A surface Ru atom (bonded to 6 Al and 4 Ru, and to C and Al of the adsorbate; 0.2 Å above the adsorbate-free surface's top heavy atom; one of 2 alike) beside intact adsorbed AlMe3 on RuAl(110) (clean surface) (coverage 1.00 × 10¹⁴ cm⁻²) was studied in r²SCAN+rVV10, where its shortest Ru-Al bond distance equals 2.57 Å, its Ru-Al bond length (max) equals 2.70 Å, its length of the shortest ruthenium–ruthenium bond equals 2.93 Å, its largest bonded Ru–Ru distance equals 3.11 Å, its Ru(surface)-C(adsorbate) bond distance equals 2.33 Å and its Ru(surface)-Al(adsorbate) bond distance equals 2.51 Å.